First-principles data

## L10 NiFe (space group P4/mmm), relaxed from Cmmm
DFT (PBE) results
formation enthalpy: -0.1 eV/atom

## InAlO3 (space group R3m), lattice fixed to that of GaAlO3
DFT-LDA results
theoretical direct band gap: 0.755 eV

## AlBNP (space group P-6m2), -0.8% biaxial strain in the (0001) plane
PBE+D3(BJ) results
lowest ω_opt(Γ) (< 0 if imaginary): 52.51 cm^-1

## TlAlF4 (thallium tetrafluoroaluminate) (space group C2/c)
DFT-LDA results
relative energy vs. the I4/mcm polymorph: -4.00 meV atom⁻¹

## NiAs-type NiTe (space group P63/mmc)
MACE-MPA-0 (machine-learned potential) results
remark: without LO-TO splitting
highest optical phonon frequency at Γ: 195 cm^-1

## GaAlNAs (space group P3m1)
DFT (PBEsol) results
remark: doubtful: differences from other cells or methods may come from unequal k-meshes, smearings or other settings; without LO-TO splitting
highest optical phonon frequency at Γ: 531 cm^-1

## ZnS (space group P3m1), +2.4% biaxial strain in the (0001) plane, other dimensions held
DFT (PBE) results
electron effective mass m*: 0.16 m₀
experiment: unstrained ZnS (phase not stated): electron mass = 0.28 m_e (at Γ)

## GaP (gallium monophosphide)
DFT (PBE) results
VRH Poisson's ratio: 0.224
calculated Vickers hardness (empirical relation): 7.725 GPa
v_L (polycrystal): 6.012 km s⁻¹
transverse acoustic velocity v_T in polycrystalline form: 3.584 km s⁻¹
Debye characteristic temperature from elastic data: 428.2 K
experiment: Poisson's ratio = 0.31 (single crystal), Knoop hardness = 9.45 GPa (25 g load, varies by ±1550 MPa with indenter orientation), longitudinal speed of sound = 6.32 km/s (298 K), transverse speed of sound = 3.75 km/s, Debye temperature = 450 K (zincblende)